Calculated properties

1. Pm-3m Ca3SnO(100) on P2/c ZnWO4(010): r²SCAN+rVV10 with HSE06 band edges barrier height for holes going from Ca₃SnO to ZnWO₄ 4.64 eV, barrier height for electrons going from ZnWO₄ to Ca₃SnO 0.535 eV
2. SrAu₂O₄(110)/GaAs(110) interface: r²SCAN+rVV10 with HSE06 band edges barrier height for holes going from SrAu₂O₄ to GaAs -1.54 eV, barrier height for electrons going from GaAs to SrAu₂O₄ 0.278 eV
3. CuScS₂(11-20)/LiAlSi(110) interface: r²SCAN+rVV10 with HSE06 band edges barrier height for holes going from CuScS₂ to LiAlSi -1.02 eV, barrier height for electrons going from LiAlSi to CuScS₂ 0.369 eV
4. I4/mmm Ba2ZrS4(001) on I41/amd ThSiO4(110): r²SCAN+rVV10 with HSE06 band edges barrier height for holes going from Ba₂ZrS₄ to ThSiO₄ 2.77 eV, barrier height for electrons going from ThSiO₄ to Ba₂ZrS₄ -2.67 eV
5. I41/amd ScVO4(101) on Fd-3m Si(111), fit 2: r²SCAN+rVV10 with HSE06 band edges barrier height for holes going from ScVO₄ to Si -3.32 eV, barrier height for electrons going from Si to ScVO₄ -0.298 eV
6. PtP₂(100)/InGaN₂(100) [wurtzite (11-20)] interface: r²SCAN+rVV10 with HSE06 band edges barrier height for holes going from PtP₂ to InGaN₂ 1.67 eV, barrier height for electrons going from InGaN₂ to PtP₂ 1.84 eV
7. Ca₂Ga₂O₅(010)/MgPdF₆(01-12) interface: r²SCAN+rVV10 with HSE06 band edges barrier height for holes going from Ca₂Ga₂O₅ to MgPdF₆ 2.90 eV, barrier height for electrons going from MgPdF₆ to Ca₂Ga₂O₅ 2.67 eV
8. Pnma La2TiO5(001) on P-6m2 InSe(0001): r²SCAN+rVV10 with HSE06 band edges barrier height for holes going from La₂TiO₅ to InSe 0.510 eV, barrier height for electrons going from InSe to La₂TiO₅ 4.50 eV